La3YS6 in P3m1, -1% biaxial strain in the (11-20) plane; HSE06; calculated E_g (direct) 3.031 eV
Ta3NiPt in Fmm2; PBEsol (remark: doubtful: it relaxed to a cell whose proportions differ from the given one's by over 8%); V/N 16 Å^3/atom